Compound  Symmetry  Case  Theory  Remark  Result  experiment
RaNb2O3 (001)  I4/mmm  -  DFT (r2SCAN)  -  surface energy σ 0.44 J/m^2  -
Na5Ta12N20  C2/m  -  DFT (r2SCAN)  -  formation enthalpy -1.13 eV atom⁻¹  -
GaAlO3  Pna2_1  -  DFT (r2SCAN)  -  formation enthalpy -2.61 eV atom⁻¹  -
Ti10Ge5N18  Cm  -  DFT (r2SCAN)  -  net spin moment 0.00 Bohr magnetons per atom  -
NaCl-type ThN (100)  -  slab: large  BEEF-vdW, on RPBE's structures  -  adsorption energy ΔE_H calculated with the BEEF-vdW functional -0.50 eV  -
PdPbBi  P2_13  -  DFT (r2SCAN)  -  formation enthalpy -0.15 eV atom⁻¹  -
Hf2TaOs4In  P4/mmm  -  DFT-LDA  -  K0 267 GPa  -
CoNi2B3 (190)  Cmcm  -  DFT (r2SCAN)  -  surface energy σ 2.26 J/m^2  -
cotunnite HfO2  Pnma  -  DFT (r2SCAN)  -  formation enthalpy -3.69 eV atom⁻¹  HfO2 (monoclinic, P21/c): formation enthalpy = -1144.7 kJ/mol (298 K)
Sc2AsS  I4_1/amd  -  DFT (r2SCAN)  -  volume per atom 19.1 Å³ per atom  -
Mg2GeTe2Se2  C2  -  hybrid DFT (HSE06)  -  calculated bandgap 1.50 eV  -
Zr3Ta2Ga3C (100)  Cmcm  -  DFT (r2SCAN)  -  vacuum work function 4.41 eV  -
Ti7MoN8  Immm  -  DFT (r2SCAN)  -  volume per atom 9.6 Å³ per atom  -
sulvanite-type Cu3VTe4  P-43m  -  DFT (r2SCAN)  -  shear modulus 21 GPa; E 52 GPa  -
Ti2Tc2O11 (0001)  R-3m  -  HSE06, as a correction to r2SCAN+rVV10  -  IP (HSE06) 8.64 eV; depth of the HSE06 conduction band edge below the vacuum level at the most stable surface 5.42 eV  -
AuAlTe2  Ibam  -  r2SCAN+rVV10  -  calculated bandgap 1.12 eV  -
NaLiLa4Co2O12  P-1  -  DFT (r2SCAN)  -  volume per atom 11.8 Å³ per atom  -
Rh  Cmcm  -  DFT (r2SCAN)  -  K0 274 GPa  Rh (Fm-3m): bulk modulus = 270.4 GPa (measurement temperature between 1 and 300 K)
Cs4Bi2O5  Cmcm  -  r2SCAN+rVV10  -  mass density 5.87 g/cm³; formation energy ΔEcp relative to the most competing phases 56 meV/atom; atomization energy per atom 3.52 eV atom⁻¹  -
keutschite (AgCu2AsS4)  -  -  hybrid DFT (HSE06)  -  net spin moment 0.00 Bohr magnetons per atom  -
Ra2CdO3  Pnma  -  hybrid DFT (HSE06)  -  calculated Eg^dir 3.09 eV; calculated Eg^SOC 2.57 eV  -
Sr2Si5N8  Pnma  -  r2SCAN+rVV10  -  net spin moment 0.00 Bohr magnetons per atom  -
Tb2CdS4  Fd-3m  -  hybrid DFT (HSE06)  4f levels left out  calculated Eg^dir 1.99 eV; calculated Eg^SOC 1.95 eV  -
Sc2W3O12  Ia-3d  -  DFT (r2SCAN)  -  mass density 4.83 g/cm³; atomization energy per atom 6.62 eV atom⁻¹  Sc2W3O12 (Pbcn): density = 4440 kg/m³, or 4.44 g/cm³